Simulation summary

DFT-r2SCAN run on platinum (space group #225), pure shear stress on the (110) plane in the [001] direction (remark: a lower, probably false magnetic state was set aside; past the first instability in r2SCAN) finished: shortest Pt-Pt distance (among the unstrained crystal's neighbours, at the highest stress) = 2.7 Å, longest Pt-Pt distance (among the unstrained crystal's neighbours, at the highest stress) = 2.99 Å